Computed values

According to r2SCAN+rVV10, MeOH adsorbed on α-cristobalite SiO2(101) with 2.4 OSiMe3 and 2.4 OH per nm² (molecular adsorbate, areal density 0.61 nm⁻²) (remark: one of several forms of this termination) has a Bader charge on the adsorbate (net, positive for electron loss) of 0.02 e and a shift in the local vacuum level above the surface upon adsorption of -0.05 eV.
At the rev-vdW-DF2 level, CCN on Si-terminated C54-TiSi2(111) (remark: the surface itself rearranges) shows a Bader charge on the adsorbate (net) of -3.57 e, a ΔWF on adsorption, 1.36 nm² per adsorbate of 0.07 eV and a largest harmonic frequency of the adsorbed species of 1116 cm⁻¹.
According to r2SCAN+rVV10, aniline adsorbed on hydroxylated α-Al2O3(0001), with 15.3 bridging OH per nm² (molecular adsorbate, areal density 0.73 nm⁻²) has a Bader charge on the adsorbate (net, positive for electron loss) of 0.05 e and a shift in the local vacuum level above the surface upon adsorption of -0.13 eV.
At the rev-vdW-DF2 level, CF3C(O)2CHC(CF3)O adsorbed on Ir(111) shows a Bader charge on the adsorbate (net) of -1.15 e, a ΔWF on adsorption, 1.61 nm² per adsorbate of 0.29 eV and a largest harmonic frequency of the adsorbed species of 3015 cm⁻¹.